| formula | space group | case | theory | remark | result |
|---|---|---|---|---|---|
| MgO | - | F(O)-B(Mg) pair, charge 0, Cs symmetry, local vibrational mode: the 2nd highest of 2, an asymmetric O-B-O stretch | r2SCAN | its lab check passed, but had no case like this | harmonic wavenumber 831 cm-1; harmonic wavenumber (¹⁰B in place of ¹¹B at the defect's B) 852 cm-1 |
| wurtzite GaN | P63mc | Al on Ga's site next to a vacancy of Ga, charge -1, C1 symmetry, local vibrational mode: the 2nd highest of 5, in a phonon gap | RPBE at r²SCAN's lattice | its lab check passed, but had no case like this | harmonic wavenumber 437 cm-1 |